Q: What does a mean-field microkinetic model on RPBE//rev-vdW-DF2 (worse than guessing on published processes) give for thermal ALD of MoSi2 on Mo/Si-terminated tetragonal MoSi2(110) from Mo(C6H6)2, then SiH2I2 (doses: 10 Pa for 2 s then 100 Pa for 10 s, with 5 s purges) (remark: this model missed its lab check; the model has no sink for the precursor's carbon, so any that stays limits growth; no growth of MoSi2; that may be false, as this functional puts deposition too far uphill)?
A: The net Mo growth per cycle (100 °C) is 0.00 atoms/nm², the net Si growth per cycle (100 °C) is 0.00 atoms/nm², the net Mo growth per cycle (200 °C) is 0.00 atoms/nm², the net Si growth per cycle (200 °C) is 0.00 atoms/nm², the net Mo growth per cycle (300 °C) is 0.00 atoms/nm² and the net Si growth per cycle (300 °C) is 0.00 atoms/nm².